GGA-PBE predicts that AuBiCaCs2 in P4/nmm has a ρ of 4.72 g/cm^3, a formation energy with respect to competing phases of 31 meV atom⁻¹ and a cohesive energy per atom of 2.34 eV per atom.
r²SCAN+rVV10 predicts that RbCdHfF7 in Cmcm has a ρ of 5.37 g/cm^3 and a cohesive energy per atom of 4.98 eV per atom.
r²SCAN gives GaO6OsSr2 in P4/mmm a ρ of 7.34 g/cm^3, a formation energy with respect to competing phases of 15 meV atom⁻¹ and a cohesive energy per atom of 5.44 eV per atom.
GGA-PBE gives As2Ni4Y in P42/mnm a ρ of 7.90 g/cm^3, a cohesive energy per atom of 4.79 eV per atom and a DOS at the Fermi level of 0.77 per eV per atom.